With r²SCAN-D4//ωB97X-D3(BJ), we obtain for the gas-phase dissociative electron attachment e⁻ + SnMe2 → SnMe⁻ + CH3 (remark: not checked against measurements) a 0 K thermochemical limit for the reaction of 1.12 eV.
Calculations on the gas-phase dissociative electron attachment e⁻ + SeMe(iPr) → SeMe⁻ + iPr with B2GP-PLYP-D3(BJ)//ωB97X-D3(BJ) (remark: not checked against measurements) yield a 0 K thermochemical limit for the reaction of 0.81 eV.
With B2GP-PLYP-D3(BJ)//ωB97X-D3(BJ), we obtain for the gas-phase dissociative electron attachment e⁻ + CHF2CF2 → CHF2 + CF2⁻ (parent molecule: 1,1,2,2-tetrafluoroethyl radical) (remark: not checked against measurements) a 0 K thermochemical limit for the reaction of 2.10 eV.
With B2GP-PLYP-D3(BJ)//ωB97X-D3(BJ), we obtain for the gas-phase electron-impact dissociative ionization e + Sc(OH)2 → Sc(OH)⁺ + OH + 2e (remark: not checked against measurements) a 0 K thermochemical limit for the reaction of 11.51 eV.